lonsdaleite Ge, (0001) biaxial strain, ε = +1.5% | DFT-r2SCAN | E_strain: 5.615 meV atom⁻¹ | mean biaxial stress (tension positive): 2.498 GPa